r2SCAN-D4//ωB97X-D3(BJ) run on gas-phase ion-pair formation e⁻ + SnF4(NCMe) → SnF4⁻ + MeCN⁺ + e⁻, NCMe: acetonitrile (remark: not checked against measurements) finished: thermochemical onset at 0 K = 9.94 eV